DFT results

Co₃Li₂O₈Sb (R-3m) / vdW-DF-cx / volume 10 Å³ per atom
InBNAs (P-6m2) / PET-OMat-S+D3(BJ) (machine-learned potential) / volume 19 Å³ per atom
O₆Si₂Zr (C222) / MACE-MPA-0 (machine-learned potential) / volume 17 Å³ per atom
B32 CdLi / rVV10 / volume 19 Å³ per atom
SnCO4 (Cc), +1% biaxial strain in the (001) plane / DFT-PBEsol / volume 12 Å³ per atom
K2SrMn2F8 (R-3m) / PBE+U / volume 19 Å³ per atom
BeCSnTe (I2₁2₁2₁), at 3 gigapascals / MACE-MPA-0 (machine-learned potential) / volume 18 Å³ per atom
ordered Ge₀.₇₅Si₀.₂₅ (Cm), (001)-plane biaxial strain: +1.5% / PET-MAD-S 1.6 (machine-learned potential) / volume 23 Å³ per atom